DFT results

A surface Ir atom (bonded to 9 Ir, and to O of the adsorbate; 1.2 Å below the adsorbate-free surface's top heavy atom) beside intact adsorbed HCOOH on p(2×2)-O/Ir(111) (0.25 ML, fcc hollow) (at a coverage of 0.98/nm²) was studied in PBEsol ΔSCF on r2SCAN+rVV10 geometries, where its Ir 4f7/2 binding energy (referenced to the Fermi level, calibrated to one measured line) equals 60.52 eV and its binding energy offset of the iridium 4f7/2 photoemission peak from the substrate's own peak equals -0.28 eV.